Computed values

## monoclinic Rb2HgI2Cl2 (P21/m)
r2SCAN+rVV10 results
formation energy per atom: -1.45 eV per atom

## orthorhombic BaLuGaO2Se2 (Pnma)
r2SCAN+rVV10 results
net spin moment: 0.00 μB per atom